Calculated properties

MACE-MPA-0 (machine-learned potential) gives Sn2Se2S (Pm, no. 6) (remark: doubtful: it includes the strain energy of another functional's geometry) a formation energy of -0.35 eV per atom.
vdW-DF gives strontium palladium oxide (SrPdO3) (C2/m, no. 12) a theoretical band gap of 1.19 eV.
HISS predicts that ordered Sn0.625Si0.375 (Amm2, no. 38) has a theoretical band gap of 0.50 eV.
r2SCAN gives francium silver copper selenide (FrAgCu2Se2) (C2/m, no. 12) a formation energy of -0.51 eV per atom.
r2SCAN+D4 gives cesium potassium selenide (CsKSe) (R-3m, no. 166) a theoretical smallest direct gap of 2.477 eV.
EAM (force field) predicts that intermetallic Ta5Pt (C2/m, no. 12) ((100) biaxial strain, ε = -0.75%) has a lowest optical phonon at the zone centre (negative if imaginary) of 68.27 cm⁻¹.
LDA predicts that ordered Sn0.25Si0.125Ge0.625 (Cm, no. 8) ((001) biaxial strain, ε = +3%) has an energy relative to the unstrained cell of 15.97 meV/atom and a mean in-plane stress, positive in tension of 3.317 GPa.
r2SCAN gives BiSF (P63mc) (remark: without LO-TO splitting) a highest zone-center phonon frequency of 280 cm⁻¹.
PBEsol predicts that barium molybdenum oxide (Ba3MoO6) (C2/m, no. 12) ((010) biaxial strain, ε = -1%) has an energy relative to the unstrained cell of 1.745 meV/atom and a mean in-plane stress, positive in tension of -1.725 GPa.
r2SCAN predicts that cadmium zinc sulfide (CdZn2S3) (I-4m2, no. 119) ((001) biaxial strain, ε = +0.75%) has a hole mass (harmonic mean over directions) of 0.409 m_e, an energy relative to the unstrained cell of 0.490 meV/atom and a mean in-plane stress, positive in tension of 0.567 GPa.
HSE03+SOC gives TiMo3C2P2 (P3m1) a density of states within about 0.2 eV of the Fermi level of 0.394 states/eV per atom.
MEAM (force field) predicts that Cu3Au-type VPt3 (-2% uniaxial deformation along [111]) has a lowest optical phonon at the zone centre (negative if imaginary) of 128.7 cm⁻¹.
r2SCAN gives ordered Cd0.25Hg0.25Zn0.5Te (Cm, no. 8) (+2% uniaxial deformation along [100]) a volume of 32.1 Å³ per atom.
rVV10 predicts that C2HgN2S2 (C2/m, no. 12) (at 0.5 GPa) has a theoretical smallest direct gap of 2.051 eV.
PBEsol gives InAl3GaPAs4 (Cm) a formation energy of -0.38 eV per atom.
PBEsol+SOC predicts that lutetium ruthenium silver carbide (Lu2RuAgC) (P4/mmm, no. 123) (with the lattice vectors of La2RuAgC) has a density of states within about 0.2 eV of the Fermi level of 0.531 states/eV per atom.